the reaction Cu(hfac)(vtms)* + H* → Cu(vtms)* + Hhfac* on Al/Cu-terminated θ-CuAl2(101), Hhfac: hexafluoroacetylacetone (enol), hfac: hexafluoroacetylacetonate, vtms: vinyltrimethylsilane, SiC5H12
functional: rev-vdW-DF2
remark: this method missed its lab check; only an estimate, as no saddle converged
activation barrier from the separately adsorbed reactants: 0.75 eV